First-principles data

formula, space group, case, method, remark, result
SrCo2As2, I4/mmm, -, DFT (PBEsol), -, net magnetic moment μ 0.2 Bohr magnetons per atom
TaZrC2 (11-20), "R-3m, No. 166", 9.6 Å film, DFT (PBEsol), -, surface energy σ 3.6 J m⁻²
HfSnTe3S, Pm, "sheet, 1 layer", LDA+SOC, doubtful, work function Φ 5.5 eV
MoWNb2S8, "Cm, No. 8", "two-dimensional crystal, 2 layers", vdW-DF2, -, average DOS within approximately ±0.2 eV of the Fermi level 0.508 states/eV per atom
Cd4Se3Te, "Cm, No. 8", "substitutional Br impurity at the Se site (site 2 of 3), 1 in 12", DFT (PBE), doubtful: it includes the strain energy of another functional's geometry, substitution energy 0.5 eV
NbTaC, "P3m1, No. 156", "substitutional vanadium impurity at the Nb site, 25% V", DFT (PBEsol), -, lattice parameter a 3.076 Å; c lattice constant 4.893 Å; average distance from the dopant site to its 3 nearest neighbors 2.076 Å; change in cell volume per atom -2.578 %
SnHfSr2O6 (1 0 0), "I4/m, No. 87", 11.4 Å film, MACE-MPA-0 (machine-learned potential), -, surface energy σ 1.2 J m⁻²
TaTi, Pm-3m, -, DFT-LDA, -, average DOS within approximately ±0.4 eV of the Fermi level 1.681 states/eV per atom; mixing energy relative to Ta and Ti in the Im-3m structure 42.72 meV per atom
AlGa3In4N8, "P3m1, No. 156", "neutral interstitial In, 48-atom cell", r2SCAN meta-GGA, "doubtful: the moment doesn't fit the electron count, so bands are partly filled on this k-mesh", computed largest Eg near the Fermi energy 0.277 eV; computed HOMO-LUMO energy gap ΔEHL 0.000 eV
Zn2Mg3O5, "I4/mmm, No. 139", "substitutional In impurity at the Mg site (site 1 of 2), 1 in 15", DFT-LDA, -, computed largest Eg near the Fermi energy 1.907 eV; computed HOMO-LUMO energy gap ΔEHL 0.000 eV
Cd3S2Se, "I4/mmm, No. 139", -, DFT (PBEsol), doubtful, average DOS within approximately ±0.4 eV of the Fermi level 0.110 states/eV per atom
CdPbTe2, "R3m, No. 160", "two-dimensional crystal, 1 layer", r2SCAN meta-GGA, -, computed minimum direct band gap 1.216 eV